Within r2SCAN meta-GGA, HgNa3F7 [Cm, monoclinic] is found to have a net magnetization of 0.2 μ_B/atom.